Calculated properties

- reaction Rh(hfac)(CO)2* → Rh(CO)2* + hfac* on Rh(211) precovered with 1.1 hfac per nm², 1.78 nm² cell, hfac: hexafluoroacetylacetonate: rev-vdW-DF2 (remark: DFT didn't follow the whole path) length of the breaking Rh-O bond in the transition state 3.63 angstrom, imaginary frequency of the transition state (magnitude, rigid slab) 49 cm-1, net adsorbate charge at the transition state from Bader analysis -0.94 e, zero-point energy correction to the forward activation energy -0.04 eV